First-principles data

[RPBE//rev-vdW-DF2] surface reaction CH3CH2OH_ads → CH2CH2OH_ads + H_ads on Ru(0001) with 2.0 × 10¹⁴ cm⁻² of preadsorbed CH2CHCHCH2, 1.02 nm² cell (remark: not checked against measurements): reaction energy (each species adsorbed separately) = 0.31 eV
[HSE06] O vacancy with added F near the amorphous ZrO2/amorphous SiO2 interface, 0.3 Å into the amorphous ZrO2 from interface 1 (remark: one site in one model; this method missed its lab check): isotropic Zr-91 hyperfine coupling of the atom with the most spin (charge state 0) = 76.4 MHz
[HISS] wurtzite GaN in P63mc, Sc on Ga's site next to interstitial F, net spin 0 μB at charge +1 and 1 μB at charge 0 (remark: the same atoms are lower as another defect; one charge is never the lowest (negative U)): mass-weighted displacement ΔQ between the charge states (+1/0) = 6.33 amu^½ Å, largest displacement of an atom between the charge states (+1/0) = 1.29 Å
[r2SCAN+rVV10] Mn at the coincidence interface of Cu(111) with two sheets of 2H-MoS2, one solute atom per 1.04 nm², matched at 19:12 surface cells, rotated by 6.6°, MoS2 strained by -0.2% and -0.2% (remark: the same calculation in r2SCAN missed its lab check; an idealized interface, with no sites tried inside the MoS2; includes a transfer of charge that parted faces wouldn't have): Rice-Wang change in the work of separation per solute atom (negative if embrittling) (solute on the MoS2 fracture surface) = 2.33 eV, change in the work of separation per area (solute on the MoS2 fracture surface) = 0.36 J/m²
[r²SCAN] Mo at the coincidence interface of Cu(111) with bcc Ta(110), substituting on the most open Cu site, one solute atom per 0.78 nm², matched at 14:10 surface cells, rotated by 10.2°, Ta strained by 3.1% and -2.7% (remark: not checked against measurements; an idealized interface, with no sites tried inside the Ta): segregation energy from a substitutional site in bulk Cu (negative if bound) = -1.17 eV
[r2SCAN+rVV10] (101) surface of α-cristobalite SiO2 with 4.9 Q³ silanols/nm², band of the O-H stretch of weakly hydrogen-bonded OH bonded to Hf and Si (one mode per cell) at the reacting site after the step O-HfCl3* + tBuOH → O-HfCl2(OtBu)* + HCl (earlier: HfCl4 binds at O-H and loses Cl as HCl), 1.6 nm² cell (remark: such values missed their lab check in r2SCAN+rVV10; the product may have lower forms; rough for a hydrogen-bonded group): anharmonic wavenumber (Morse estimate) = 3423 cm-1
[HSE06 on r2SCAN geometries] amorphous indium-gallium oxide (1:2 In:Ga), O atom (bonded to 2 Ga; 3.29 Å from the defect) at an O vacancy holding two H (charge 0; as two H on metals; the missing O was bonded to 2 In and 1 Ga; nearest metals Ga at 1.9 Å, Ga at 2.7 Å, In at 2.9 Å, Ga at 3.2 Å and In at 3.3 Å) (remark: such values missed their lab check; a learned potential made the glass; the sign means little, as η is near 1): quadrupole coupling C_Q of ¹⁷O = 5.41 MHz
[PBEsol on HSE06 geometries] ordered Hf0.5Zr0.5O2 in Pc, W_Hf defect, polar orthorhombic phase, Hf and Zr in alternate (001) planes, charge +1, spin 1/2, about C1 symmetry, nucleus: Hf with 7 O at 2.02 to 2.26 Å, 3.79 Å from the atom with the most spin (remark: hardly checked against measurements for such a metal; the isotropic part lacks core polarization): isotropic ¹⁷⁷Hf hyperfine coupling a = 2.34 MHz, axial ¹⁷⁷Hf hyperfine coupling b (A∥ = a + 2b) = 0.29 MHz
[optB88-vdW//rev-vdW-DF2] splitting of surface-bound SiH2Cl2 into surface-bound SiHCl2 and one hydrogen adatom on the Si termination of C54-TiSi2(111) precovered with C6H6 at an areal density of 1.7 nm⁻², 1.82 nm² cell (remark: the same calculation in rev-vdW-DF2 missed its lab check on clean surfaces' barriers; it may split as it lands): activation barrier from the adsorbed reactant = 0.04 eV
[r²SCAN] amorphous gallium-zinc oxide (1:1 Ga:Zn), H atom (of a hydroxyl; nearest O at 0.982 and 1.96 Å; its O has Ga at 1.89 Å (which has 4 O), Ga at 1.92 Å (4 O)) at interstitial H (charge +1; as a hydroxyl; nearest metals Ga at 2.4 Å, Ga at 2.5 Å, Ga at 2.6 Å, Zn at 2.9 Å and Zn at 3.1 Å) (remark: such values missed their lab check, which had only other elements; a learned potential made the glass; includes a lasting rearrangement of the glass): quadrupole coupling C_Q of ²H = 0.242 MHz, field-gradient asymmetry η = 0.08
[GGA-PBEsol] perovskite SrHfO3 supercell of 8 formula units with 2 Sr replaced by Gd and another 1 Sr removed, lowest arrangement found, stress-free, space group Pm, pseudocubic axes a ≤ b ≤ c, single domain at 0 K and fixed strain (remark: not checked against measurements): permittivity between fields of ±1 MV/cm (along a) = 27.5, polarization induced by 1 MV/cm (along a, in the stiffer sense) = 2.34 μC/cm², energy density stored at 1 MV/cm (along a, in the stiffer sense) = 1.16 J/cm³, polarization induced by 1 MV/cm (along a, in the softer sense) = 2.36 μC/cm², energy density stored at 1 MV/cm (along a, in the softer sense) = 1.18 J/cm³
[r²SCAN] Ge-I, Al_Ge–O_i complex, at the measured lattice, charge -1, Cs symmetry, local vibrational mode: the 2nd highest of 4: isotope shift of the harmonic wavenumber (¹⁸O in place of ¹⁶O at the defect's O) = -11.2 cm-1
[PBEsol on r2SCAN geometries] IrO2 in P42/mnm, interstitial Mg diffusion (remark: not checked against measurements; a structure wasn't relaxed in its final electronic state; too small to resolve in some methods): migration barrier (along [001]) = 0.05 eV, migration barrier (in all three dimensions) = 2.07 eV
[HSE06] 2H-AlN, K_Al defect, charge +1, spin 3/2, about C3v symmetry, nucleus: N with 4 Al at 1.90 to 1.97 Å and 1 K at 2.92 Å, 3.19 Å from the atom with the most spin (remark: a state with opposed spins is lower; the ground state is unsure): principal ¹⁴N hyperfine value (smallest in size) = 0.65 MHz, principal ¹⁴N hyperfine value (middle in size) = 0.65 MHz, principal ¹⁴N hyperfine value (largest in size) = 1.10 MHz, core-polarization part of the isotropic ¹⁴N hyperfine coupling = -0.40 MHz
[r²SCAN] initially bare TiN(100), then modified (N replaced by 2 O: 5.6 per nm²), recoil ejection of O from the surface, kick along the outward normal to the O atom, which has 4 O-Ti bonds to the surface and lies 2.09 Å below the highest atom, 0.71 nm² cell at 0 K (remark: not checked against measurements): frozen-atom removal energy (to take neutral O far away with every atom frozen) = 8.64 eV
[HSE06 at r2SCAN's lattice] hafnon (HfSiO4), P_Si–Ti_Hf complex, charge 0, C2v symmetry, local vibrational mode: the 2nd highest of 2 (remark: its lab check passed, but had no case like this; may lie within the host's longitudinal optical band): harmonic wavenumber = 1143 cm-1
[r2SCAN+rVV10 on r2SCAN geometries] an extra Ru atom in amorphous Y2O3, charge 0, mean over cells' lowest sites (remark: not checked against measurements; a learned potential made the glass; the glass settled further in some cells): solution energy (against bulk Ru) = 3.05 eV, solution energy (against a free Ru atom) = -3.62 eV
[harmonic transition-state theory on optB88-vdW//rev-vdW-DF2] elementary step Si2H6* → SiH3SiH2* + H* on the Si termination of NbSi2(10-12) at 5.2 nm⁻² I precoverage, 1.53 nm² cell (remark: the same calculation in rev-vdW-DF2 missed its lab check on clean surfaces' barriers; the layer rearranges into a higher form than its reference, and a lower one may exist; any barrier to entering the layer is left out; no saddle, as the path falls straight to the products): log10 of the reaction probability per collision from the gas (300 °C, if the layer doesn't block it) = -0.6
[harmonic transition-state theory on r2SCAN+rVV10//rev-vdW-DF2] *CH3O → *HCHO + *H on Mo5Si3(110) (Si-terminated) (remark: the same calculation in rev-vdW-DF2 missed its lab check on barriers): log10 of the forward rate constant in s⁻¹ (200 °C) = -2.2, log10 of the forward rate constant in s⁻¹ (300 °C) = 0.4, log10 of the forward rate constant in s⁻¹ (400 °C) = 2.3, log10 of the backward rate constant in s⁻¹ (300 °C, per site at unit coverages) = -0.1
[PBE0-D3(BJ)//ωB97X-D3(BJ)] the gas-phase protolysis AlCl3 + CH3C(O)OH → Al(CH3C(O)O)Cl2 + HCl: reaction enthalpy at 298 K = -64.8 kJ/mol
[r²SCAN] amorphous form of In2O3, O atom (bonded to 4 In; 2.70 Å from the defect) at interstitial H (charge +1; as a hydroxyl; nearest metals In at 2.6 Å, In at 2.6 Å, In at 2.6 Å, In at 2.7 Å and In at 2.8 Å) (remark: such values missed their lab check; a learned potential made the glass): quadrupole coupling C_Q of ¹⁷O = 1.80 MHz, field-gradient asymmetry η = 0.46
[LAK on r2SCAN geometries] amorphous indium-zinc oxide (2:1 In:Zn), O atom (bonded to 3 In and 2 Zn at 1.98 to 2.53 Å), defect-free, quenched sample 6 (remark: such values missed their lab check; a learned potential made the glass): quadrupole coupling C_Q of ¹⁷O = -1.98 MHz
[r²SCAN] In-Ga-Zn oxide (amorphous, 3:2:1 metal atomic ratio), O atom (bonded to 3 In and 1 Ga; 3.81 Å from the defect) at an O vacancy holding one H (charge +1; as H on metal; the missing O was bonded to 3 In; nearest metals In at 2.0 Å, In at 2.5 Å, In at 3.2 Å, In at 3.3 Å and Ga at 3.5 Å) (remark: such values missed their lab check; a learned potential made the glass; the sign means little, as η is near 1): quadrupole coupling C_Q of ¹⁷O = -2.33 MHz, field-gradient asymmetry η = 0.91
[r²SCAN] In-Ga-Zn oxide (amorphous, 1:3:6 metal atomic ratio), O atom (bonded to 2 In and 2 Zn; 2.80 Å from the defect) at an O vacancy holding one H (charge -1; as H on metal; the missing O was bonded to 3 In and 1 Zn; nearest metals In at 2.1 Å, Zn at 2.3 Å, In at 2.4 Å, In at 2.4 Å and In at 3.1 Å) (remark: not checked against measurements; a learned potential made the glass; it may ionize in a larger cell; metals trap two of the electrons, and in HSE06 such forms are almost never as stable as charge +1; without the cell's charged background, about 0.2 eV higher per unit of positive charge; with the core hole its sign may differ): initial-state O 1s binding-energy shift (relative to its element's mean in the defect-free film) = -0.42 eV, initial-state O 1s binding-energy shift (relative to the same atom without the defect) = 0.11 eV
[transition-state theory on r2SCAN+rVV10] glassy SiO_x at x = 1.5 (Si44O66 structural model), one He atom, at one cell's bottleneck, in a ring of 10 Si and 9 O atoms, centred 2.55 Å from the nearest atom of the undisturbed glass, closest contact He to O 2.58 Å (remark: not checked against measurements; the glass is a bond-switching model; uncertain by an order of magnitude or more; a real film may be far more permeable): log10 of the permeability in mol/(m s Pa) (that cell's, dilute gas, 25 °C) = -13.7, log10 of the permeability in mol/(m s Pa) (that cell's, dilute gas, 200 °C) = -13.4, log10 of the permeability in mol/(m s Pa) (that cell's, dilute gas, 400 °C) = -13.2, log10 of the permeability in mol/(m s Pa) (that cell's, dilute gas, 900 °C) = -12.9
[RPBE] RuSi in Pm-3m, under a constant hydrostatic tension of 2 GPa, in shear on (110) along [001], other stresses relaxed, stress and strain counted from the hydrostatic state (remark: past the first instability in r2SCAN): true shear stress (at 35% shear strain) = 13.7 GPa, true shear stress (at 38.5% shear strain) = 13.6 GPa, true shear stress (at 42% shear strain) = 13.4 GPa
[HSE06 (relaxed in HSE06)] self-trapped holes (a peroxide at charge +2) in amorphous In-Ga-Zn oxide (In:Ga:Zn = 2:3:1), mean over sites at the top of the valence band (remark: a learned potential made the glass; not checked against measurements, and a related check on crystals missed): transition level above valence band (+2/0) = 1.02 eV, transition level above valence band (+2/+1) = 1.41 eV
[PBEsol on rescaled r2SCAN geometries] VSi2 in P6222, self-supporting film (orientation (10-11), thickness 1.07 nm), 23 atomic layers, both faces Si-terminated and cut 0.60 Å above the next Si layer (remark: not checked against measurements): excess energy over the bulk crystal (0 K, surplus atoms referred to diamond Si) = 0.326 eV/atom, excess energy per nominal surface area (0 K, surplus atoms referred to diamond Si) = 2.25 J/m²
[RPBE] interfacial As at coincident Cu(111)/Ru(0001), one solute atom per 0.72 nm², matched at 13:12 surface cells, rotated by 16.1°, Ru strained by -2.7% and -2.7% (remark: the same calculation in r2SCAN missed its lab check; an idealized interface, with no sites tried inside the Ru; the conductor would break within itself first): Rice-Wang change in the work of separation per solute atom (negative if embrittling) (solute on the Cu fracture surface) = -0.56 eV
[DD-r2SCAN] zinc-blende GaAs, Fe_Ga defect, in its lowest form at each charge: isotropic principal value of the elastic dipole (positive if it expands the crystal) (charge 0) = -0.1 eV
[harmonic transition-state theory on rev-vdW-DF2] the reaction Ru(acac)2(CO)2* → Ru(CH3C(O)CC(CH3)O)(acac)(CO)2* + H* on Al-terminated RuAl(100) precovered with 1.9 CH3CH(CH2)CH3 per nm², 1.61 nm² cell, acac: acetylacetonate (remark: this method missed its lab check on clean surfaces' barriers; any barrier to entering the layer is left out; may be too fast, as any rise to the separated fragments isn't counted): log10 of the reaction probability per collision from the gas (300 °C, if the layer doesn't block it) = 0.0
[r2SCAN+rVV10] BCl3 on the bare GaSb(110) surface, coverage 0.63 per nm², intact: net Bader charge on the adsorbate = -0.60 e, vacuum level shift on adsorption = 0.38 eV